PBEsol predicts that C49 HfSi2 (Cmcm) (+1.5% biaxial strain in the (010) plane, other dimensions held) has a D(E) averaged from about 0.2 eV below to about 0.2 eV above EF of 0.255 states/eV per atom, a strain energy Es of 8.089 meV atom⁻¹ and a direction-averaged in-plane stress σip (positive for tension) of 5.235 GPa. PBEsol predicts that NiGe2 (Fm-3m) (on the lattice of NiSi2) has a D(E) averaged from about 0.2 eV below to about 0.2 eV above EF of 0.310 states/eV per atom, an average vF of 8.042 10⁵ m/s, a maximum site-projected spin moment of 0.000 μB, an intraband plasma frequency ωp (isotropic average) of 6.774 eV and an orientationally averaged ρλ figure of merit of 10.00 10⁻¹⁶ Ω m². HSE06 predicts that Ti3Ir2CuGaAl2 (Amm2) has a D(E) averaged from about 0.2 eV below to about 0.2 eV above EF of 0.255 states/eV per atom. PBEsol gives phi-AgIn2 (I4/mcm) (-4.5% biaxial strain in the (110) plane, other dimensions held) a D(E) averaged from about 0.2 eV below to about 0.2 eV above EF of 0.358 states/eV per atom, a strain energy Es of 44.03 meV atom⁻¹ and a direction-averaged in-plane stress σip (positive for tension) of -8.326 GPa.